Calculated properties

GGA-PBE run on ordered Sb₂Se₀.₅Te₂.₅, Si substituting for Sb (SiSb) (next to 2 Se and 4 Te) in a sheet, 1 in 8 (remark: doubtful: the moment doesn't fit the electron count, so bands are partly filled on this k-mesh) finished: net spin moment of the cell = 0.694 μB, largest spin moment on one atom = 0.083 μB
r2SCANh run on rhombohedral AlSc₃YN₅ (#160), C substituting for N (CN) (site 1 of 5), 1 in 15 (remark: doubtful) finished: net spin moment of the cell = 0.333 μB, largest spin moment on one atom = 0.194 μB